First-principles data

formula & case & functional & result \\
\hline
2nd intermediate of OH⁻ with N(CH3)4⁺ cleaving the Si–Ge bond of SiH3–GeH3 (cluster model, SiGe) in aqueous solution & 3 further explicit waters, etchant at 1 mol/L, its parts already together, associative path; at this point: with the bond broken and a new group on the center & ωB97M-V/SMD//B3LYP-D4 & partial charge on the central Si from IAO population analysis 1.03 e; IAO charge on the leaving Ge -0.43 e; WBI of the newly formed Si–O bond 0.76 \\
the intermediate in the aqueous cleavage of the Si-H bond of Si(CH3)3-H (a cluster model of hydrogen-rich SiC or SiCO) by water & 3 further explicit waters, in pure water, direct path with no adduct; at this point: with the bond broken and a new group on the center & ωB97M-V/SMD//B3LYP-D4 & partial charge on the central Si from IAO population analysis 1.58 e; IAO charge on the leaving H -0.79 e; WBI of the newly formed Si–O bond 0.57 \\
TS2 of Si-Ge bond cleavage in the SiGe model cluster SiH2(OH)-GeH3 under aqueous acid hydrolysis with H3O⁺ & 3 further explicit waters, etchant at 1 mol/L, direct path with no adduct; at this point: 2 H transfers & ωB97M-V/SMD//B3LYP-D4 & partial charge on the central Si from IAO population analysis 1.39 e; IAO charge on the leaving Ge -0.16 e \\
second intermediate in the aqueous cleavage of the Si-Si bond of SiH(OH)-SiH2 in the ring SiH(OH)(SiH2)5 (a cluster model of amorphous silicon) by OH⁻ & 3 further explicit waters, etchant at 1 mol/L, associative path; at this point: with the bond broken and a new group on the center & ωB97M-V/SMD//B3LYP-D4 & partial charge on the central Si from IAO population analysis 1.23 e; IAO charge on the leaving Si -0.32 e \\